Within a mean-field microkinetic model on rev-vdW-DF2 (worse than guessing on published processes), Mo thermal ALD on Mo(110) with Mo(N(CH<sub>3</sub>)<sub>2</sub>)4 as the precursor and Zn(C<sub>2</sub>H<sub>5</sub>)<sub>2</sub> as the co-reactant (doses: 10 Pa for 2 s then 100 Pa for 10 s, with 5 s purges) (remark: this model missed its lab check; the model has no sink for the precursor's carbon, so any that stays limits growth; saturation is unsure, as dense layers rebuild the surface; the cycles deposit an excess of the co-reactant's metal, with solid C favoured; the outcome rests on a by-product's vapour pressure, which is very unsure) is found to have a net Mo atom uptake per ALD cycle at 100 °C of 0.00 atoms/nm².